crystal  case  method  remark  mean oxygen-hafnium bond length to the surface [Å]  mean Bader charge of the largest adsorbed fragment of a molecule [e]  change in cell dipole moment relative to the uninhibited surface, positive with the positive end outward [e Å]
a-HfO$_2$ (6.7 OH/nm²)  full inhibitor layer of butylphosphonic acid (bound by BuPO3H2 + OH* → PC4H10O3* + H2O), in-plane cell area 1.19 nm², areal density of 3.3 molecules/nm²  r²SCAN+rVV10  one patch of a glass that a learned potential made; sensitive to the site; some protons have moved  2.19  -0.74  -0.09